{"compound": "In₂Al₃As₃Bi₂", "space_group": "Imm2, orthorhombic", "method": "PET-OMat-S (machine-learned potential)", "shear modulus (Hill average) [GPa]": 22.56, "Young's modulus (Hill average) [GPa]": 58.29, "Poisson's ratio (Hill average)": 0.292, "longitudinal speed of sound in a polycrystal [km/s]": 3.788, "transverse speed of sound in a polycrystal [km/s]": 2.053, "elastic Debye temperature [K]": 220.5}
{"compound": "C54 titanium disilicide", "system": "under uniaxial strain of +2.4% in the [100] direction", "method": "DFT (LDA)", "density of states within about 0.2 eV of the Fermi level [states/eV per atom]": 0.370}
{"compound": "PtRhHf", "space_group": "P6₃/mmc, hexagonal", "method": "DFT-PBEsol", "elastic constant C33 [GPa]": 405.4, "elastic constant C44 [GPa]": 26.75, "Drude plasma energy (mean over directions) [eV]": 3.692, "Drude plasma energy (in the basal plane) [eV]": 3.495, "Drude plasma energy (along c) [eV]": 4.058, "resistivity times mean free path, ρλ (mean over directions) [10⁻¹⁶ Ω m²]": 14.80}
{"compound": "CsCdZn3As3", "space_group": "Pmm2", "method": "DFT-PBEsol", "volume [Å³/atom]": 23.7}